Computed values

According to transition-state theory on ωB97M-V//r²SCAN+rVV10 with a CCSD(T) cluster correction, the reaction Si2H6(g) + H* → SiH3* + SiH4(g) (exchange with a surface group; the molecule's Si atom gives one of its own H atoms to the leaving group, and takes the surface's) at a surface Si atom on H/Si(001)-(2×1) with ε∥ = +1.5% (2.44 nm² slab cell) (remark: not checked against measurements) has a base-10 logarithm of the per-site rate (s⁻¹, per free site) of barrier crossing from the gas at 1 Torr and 400 °C of -9.7, a base-10 logarithm of the per-site rate (s⁻¹, per free site) of barrier crossing from the gas at 1 Torr and 600 °C of -6.9, a base-10 logarithm of the per-site rate (s⁻¹, per free site) of barrier crossing from the gas at 1 Torr and 800 °C of -5.1, a base-10 logarithm of the per-site rate (s⁻¹, per free site) of barrier crossing from the gas at 1 Torr and 1000 °C of -3.8, a log10 k (s⁻¹) for barrier crossing from the adsorbed state, 400 °C of -2.5 and a log10 k (s⁻¹) for barrier crossing from the adsorbed state, 600 °C of 1.0.

According to transition-state theory on HSE06-D3(BJ)//r²SCAN+rVV10, the reaction O-AlMe(OiPr)* + NH3 → O-Al(NH2)(OiPr)* + CH4 (co-reactant's ligand exchange; following O-H* + AlMe2(OiPr) → O-AlMe(OiPr)* + CH4; the grafted Al is bonded to one O and one OH of the surface) on α-cristobalite SiO2(101) with 4.9 Q3 silanols (single Si-OH) per nm² (1.63 nm² slab cell) (remark: r2SCAN+rVV10 missed its lab check on barriers) has a base-10 logarithm of the per-site rate (s⁻¹, per free site) of barrier crossing from the gas at 1 Torr and 200 °C of -5.6, a base-10 logarithm of the per-site rate (s⁻¹, per free site) of barrier crossing from the gas at 1 Torr and 300 °C of -4.2, a base-10 logarithm of the per-site rate (s⁻¹, per free site) of barrier crossing from the gas at 1 Torr and 400 °C of -3.1, a log10 k (s⁻¹) for barrier crossing from the adsorbed state, 100 °C of -8.1, a log10 k (s⁻¹) for barrier crossing from the adsorbed state, 200 °C of -3.6 and a log10 k (s⁻¹) for barrier crossing from the adsorbed state, 300 °C of -0.7.